Computed values

| crystal | symmetry | theory | mean interatomic distance between selenium and its 3 nearest neighbouring atoms [Å] | mean interatomic distance between sulfur and its 3 nearest neighbouring atoms [Å] |
|---|---|---|---|---|
| Ag2SeS3Ta2O14 | Pm | HSE06+D3 | 1.704 | 1.534 |